[Ni(NH2OH)2(H2O)4]²⁺(aq) (octahedral, triplet, ligand bound by 2 amine N, protonated at O on N ×2; ligand, in any protonation state: hydroxylamine) was studied in ωB97M-V/SMD//B3LYP-D4 with no outer waters, where its Ni–N(amino) WBI equals 0.22, its smallest WBI between Ni and a coordinated water molecule equals 0.15 and its maximum Ni–OH₂ Wiberg bond index equals 0.16.